DFT results

| compound | symmetry | functional | theoretical band gap Eg [eV] |
|---|---|---|---|
| normal spinel Zn2SnO4 | - | r2SCAN meta-GGA | 1.1 |
| Zr10Hg3Sb3 | P-62m | r2SCAN meta-GGA | 0.0 |
| LuIn8Ga16Al7O48 | C2 | r2SCANh | 3.6 |
| CdInPS | I212121 | HSE06 hybrid DFT | 1.4 |